Q: What does r2SCAN+rVV10 give for an unsupported 6-cation-layer HfO2 (010) slab cleaved from the antipolar Pbca phase (H2O adsorbed on both surfaces at 5 per 50 Å² each, indexed to lattice parameters 10.0, 5.2 and 5.0 Å) (remark: not checked against measurements)?
A: The mean nearest-neighbor cation–anion distance in cation layer 1 from the surface (two-face average) is 2.129 Å, the mean nearest-neighbor cation–anion distance in cation layer 2 from the surface (two-face average) is 2.133 Å and the mean nearest-neighbor cation–anion distance in cation layer 3 from the surface (two-face average) is 2.133 Å.